AgCu2TaSe4 [P-42m] by r²SCAN -> density 6.09 g/cm^3, energy relative to the most stable decomposition products -7 meV/atom, cohesive energy per atom 4.16 eV per atom
CoGa$_2$O$_4$ (cobalt gallate) [Fd-3m] by r2SCANh -> net magnetization 0.00 μB per atom
Cu1 Ga1 Se1 Te1 [I2$_1$2$_1$2$_1$], substitutional As on the Te site (As$_{Te}$) by a hydrogen-like model (on r2SCAN+rVV10's band mass) (remark: a hydrogen-like estimate) -> acceptor transition level relative to the valence band maximum 0.03 eV, trap depth of the deepest defect level, relative to the nearest band edge 0.03 eV
Bi2 S2 Te1 [R3m] by r2SCAN+D3 -> exfoliation energy (E$_{exf}$) 21.3 meV/Å^2
Zr4Cu2O [Fd-3m] by r2SCAN+rVV10 -> modulus of rigidity (G) 66 GPa, Young's modulus of elasticity 173 GPa
As1 Te5 Zr4 [C2/m] by r²SCAN -> density 6.45 g/cm^3, energy relative to the most stable decomposition products 27 meV/atom, cohesive energy per atom 4.80 eV per atom, electronic DOS g(E$_F$) 0.36 per eV per atom
Mo1 Nb5 [P4/mmm] by r2SCAN+rVV10 -> formation energy from the elements -0.04 eV per atom
RhZr23N12 [Pmm2], no spin by r²SCAN -> formation energy from the elements -1.32 eV per atom